Calculated properties

compound; case; theory; remark; result
β-Si3N4(0001) (6.0 OH/nm², 6.0 NH/nm²); "O atom (bonded to N and Si of the surface; accepting an H bond from O) of adsorbed atomic O, coverage 0.67 × 10¹⁴ cm⁻²"; PBEsol ΔSCF on r2SCAN+rVV10 geometries; "its lab check passed, but had no case like this; the surface is metastable, as it has a lower form; a bond of the surface opens; less sure, as electrons probably drifted into a level that the hole pulls down"; core-level O 1s binding energy (from the vacuum level of the adsorbate-free surface, calibrated to one measured line) 538.57 eV
Br-doped wurtzite CdSe (P6₃mc) with 6.25% of the Se sites replaced by Br (1.1×10²¹ cm⁻³); neutral dopants in a periodic supercell, lattice constants fixed at the undoped r2SCAN+rVV10 values, without SOC; r²SCAN; not checked against measurements; "Fermi level above the conduction band edge (undoped host with as many electrons in rigid bands) 1.498 eV; density of states at the Fermi level (undoped host with as many electrons in rigid bands) 2.2e+21 per eV per cm³"